DFT results

r²SCAN gives In3Ga3N2As4 (Cm) a lattice constant a of 6.742 Å, a unit-cell edge length b of 11.71 Å and a lattice constant c of 6.701 Å.

LDA gives a (001)-oriented surface of Tl2HgSiTe4 (I-42m) (10.5-Å-thick slab) a workfunction of 5.0 eV.

PBEsol predicts that neutral V_Cu in Ni2CuAl2 (R3m) (pure-element reservoirs, 35-atom supercell) has an E_f of 1.4 eV.

PBEsol predicts that Pd_Ir (14-fold site) in Mg2Ir5ZnB2 (P4/mbm) (site fraction 1/20) (remark: doubtful) has a substitutional energy of -0.4 eV.

PBEsol gives a (10-10)-oriented surface of anti-NiAs-type rhodium monoboride (8.7-Å-thick slab) a N(E) within ~0.2 eV of E_F of 0.239 states/eV per atom.

HSE06 predicts that Lu_Sr in SrCa3O4 (Pm-3m) (site fraction 1/4) has a theoretical largest E_g near the Fermi energy of 5.000 eV and a theoretical electronic gap between occupied and empty levels of 0.000 eV.

mBJ predicts that Sb_Se (next to 1 Mg and 3 Zn) in Mg2Zn2Se3Te (Cm) (site fraction 1/12) has a M_tot per cell of 1 μ_B and a highest spin magnetic moment among all atomic sites of 0.267 μ_B.

HSEsol gives ZrTi3CrC5 (R3m) a N(E) within ~0.4 eV of E_F of 0.168 states/eV per atom.

r²SCAN gives La4PdRh3 (Cm) a theoretical electronic band gap of 0.0 eV.

BEEF-vdW gives LaCu4In (Cmmm) a theoretical electronic band gap of 0.0 eV.

r2SCAN+SOC predicts that Br_Se (next to 3 Mo and 1 Y) in YMo6Se8 (R-3) (site fraction 1/16) has a N(E) within ~0.4 eV of E_F of 0.274 states/eV per atom.

r²SCAN gives a (100)-oriented surface of NiAsO4 (I4_1md) (9.3-Å-thick slab) a net magnetic moment μ of 0.2 Bohr magnetons per atom.